{"compound": "AlMgY2", "space_group": "P4/mmm", "system": "constrained to the Y2ZnAl lattice", "method": "DFT-PBEsol", "density of states within about 0.2 eV of the Fermi level [states/eV per atom]": 0.703, "mean Fermi velocity [10⁵ m/s]": 2.807, "Drude plasma energy (mean over directions) [eV]": 2.913, "Drude plasma energy (in the basal plane) [eV]": 2.769, "Drude plasma energy (along c) [eV]": 3.181, "resistivity times mean free path, ρλ (mean over directions) [10⁻¹⁶ Ω m²]": 19.98}
{"compound": "CuSnS3", "space_group": "R-3", "system": "-2.25% uniaxial strain along [0001], other dimensions held", "method": "r2SCAN+D3(BJ)", "density of states within about 0.2 eV of the Fermi level [states/eV per atom]": 0.688}
{"compound": "Ga2Ni2La", "space_group": "I4/mmm", "system": "constrained to the LaAg2Ga2 lattice", "method": "revTPSS", "density of states within about 0.2 eV of the Fermi level [states/eV per atom]": 0.825}
{"compound": "InLu2Se", "space_group": "R-3m", "system": "constrained to the Sc2InSe lattice", "method": "DFT-r2SCAN", "density of states within about 0.2 eV of the Fermi level [states/eV per atom]": 0.389, "mean Fermi velocity [10⁵ m/s]": 5.846, "Drude plasma energy (mean over directions) [eV]": 4.305, "Drude plasma energy (in the basal plane) [eV]": 4.370, "Drude plasma energy (along c) [eV]": 4.171, "resistivity times mean free path, ρλ (mean over directions) [10⁻¹⁶ Ω m²]": 17.09}